Calculated properties

RP-phase Sr2TiO4, pseudomorphic (001) layer, equibiaxial strain +1%, crystal symmetry I4/mmm | r2SCAN+rVV10 (remark: not checked against measurements) | strain-induced energy change ΔE from the zero-stress state 16.6 meV per formula unit | avg. in-plane stress (tensile +, compressive −) 2.7 GPa